## Pd5Al3 (space group Pbam)
r²SCAN results
percentage lattice strain Δa/a at 1% volume dilatation: 0.35
per cent change in b-axis length for a unit-cell volume change of 1 per cent: 0.34
Δc/c (%) per 1% ΔV/V: 0.31

## Ba3ZnIrO6 (space group C2/c)
r²SCAN results
remark: In frozen waves, with the same functional and other k-points, the mode nearest to the one at 584 cm⁻¹ lies at 546, so that frequency is doubtful
percentage lattice strain Δa/a at 1% volume dilatation: 0.21
per cent change in b-axis length for a unit-cell volume change of 1 per cent: 0.24
Δc/c (%) per 1% ΔV/V: 0.55

## 6H-perovskite Ba3CaRu2O9
r²SCAN results
percentage lattice strain Δa/a at 1% volume dilatation: 0.31
Δc/c (%) per 1% ΔV/V: 0.37

## BiCo2F9 (space group C2)
r2SCAN+U results
percentage lattice strain Δa/a at 1% volume dilatation: 0.56
per cent change in b-axis length for a unit-cell volume change of 1 per cent: 0.47
Δc/c (%) per 1% ΔV/V: -0.03

## InAlO2 (space group R-3m)
r²SCAN results
percentage lattice strain Δa/a at 1% volume dilatation: 0.36
Δc/c (%) per 1% ΔV/V: 0.29

## Sr4HfO6 (space group R-3c)
r²SCAN results
percentage lattice strain Δa/a at 1% volume dilatation: 0.39
Δc/c (%) per 1% ΔV/V: 0.22

## In2S3 (space group Cmc2_1)
r2SCAN+rVV10 results
percentage lattice strain Δa/a at 1% volume dilatation: 0.10
per cent change in b-axis length for a unit-cell volume change of 1 per cent: 0.74
Δc/c (%) per 1% ΔV/V: 0.16

## Ba4Zr3O10 (space group I4/mmm)
r²SCAN results
percentage lattice strain Δa/a at 1% volume dilatation: 0.31
Δc/c (%) per 1% ΔV/V: 0.37

## ThAl4C4 (space group I4/m)
r²SCAN results
percentage lattice strain Δa/a at 1% volume dilatation: 0.35
Δc/c (%) per 1% ΔV/V: 0.30

## Sr2Mg(BO3)2 (space group C2/m)
r²SCAN results
percentage lattice strain Δa/a at 1% volume dilatation: 0.24
per cent change in b-axis length for a unit-cell volume change of 1 per cent: 0.19
Δc/c (%) per 1% ΔV/V: 0.55

## FeSi2 (space group P4/mmm)
r²SCAN results
percentage lattice strain Δa/a at 1% volume dilatation: 0.39
Δc/c (%) per 1% ΔV/V: 0.21

## AuTaS2 (space group P-6m2)
r²SCAN results
percentage lattice strain Δa/a at 1% volume dilatation: 0.46
Δc/c (%) per 1% ΔV/V: 0.09

## Ge5SeS4 (space group C2/m)
r²SCAN results
percentage lattice strain Δa/a at 1% volume dilatation: 0.33
per cent change in b-axis length for a unit-cell volume change of 1 per cent: 0.28
Δc/c (%) per 1% ΔV/V: 0.37

## Zn2TeSe (space group I-42d)
r2SCAN+rVV10 results
percentage lattice strain Δa/a at 1% volume dilatation: 0.34
Δc/c (%) per 1% ΔV/V: 0.32

## MnFe3Al4 (space group P4/mmm)
r²SCAN results
percentage lattice strain Δa/a at 1% volume dilatation: 0.31
Δc/c (%) per 1% ΔV/V: 0.38

## MgZrO3 (space group R3c)
r²SCAN results
percentage lattice strain Δa/a at 1% volume dilatation: 0.28
Δc/c (%) per 1% ΔV/V: 0.43

## HfMoSi (space group Pnma)
r²SCAN results
percentage lattice strain Δa/a at 1% volume dilatation: 0.30
per cent change in b-axis length for a unit-cell volume change of 1 per cent: 0.40
Δc/c (%) per 1% ΔV/V: 0.30

## α-Sr2V2O7
r²SCAN results
percentage lattice strain Δa/a at 1% volume dilatation: 0.36
per cent change in b-axis length for a unit-cell volume change of 1 per cent: 0.39
Δc/c (%) per 1% ΔV/V: 0.20

## MnP-type ZrTe (space group Pnma)
r²SCAN results
percentage lattice strain Δa/a at 1% volume dilatation: 0.25
per cent change in b-axis length for a unit-cell volume change of 1 per cent: 0.43
Δc/c (%) per 1% ΔV/V: 0.32

## CuAlSnS4 (space group Imma)
r²SCAN results
percentage lattice strain Δa/a at 1% volume dilatation: 0.35
per cent change in b-axis length for a unit-cell volume change of 1 per cent: 0.33
Δc/c (%) per 1% ΔV/V: 0.32

## Sm2OSeF2 (space group P63/m)
r²SCAN results
percentage lattice strain Δa/a at 1% volume dilatation: 0.38
Δc/c (%) per 1% ΔV/V: 0.24

## delafossite CoPdO2 (space group R-3m)
r2SCAN+U results
percentage lattice strain Δa/a at 1% volume dilatation: 0.41
Δc/c (%) per 1% ΔV/V: 0.18

## Mg2V3O8 (space group C2/m)
r2SCAN+U results
percentage lattice strain Δa/a at 1% volume dilatation: 0.25
per cent change in b-axis length for a unit-cell volume change of 1 per cent: 0.42
Δc/c (%) per 1% ΔV/V: 0.24

## LaCrO3 (space group Pnma)
r2SCAN+U results
percentage lattice strain Δa/a at 1% volume dilatation: 0.41
per cent change in b-axis length for a unit-cell volume change of 1 per cent: 0.35
Δc/c (%) per 1% ΔV/V: 0.25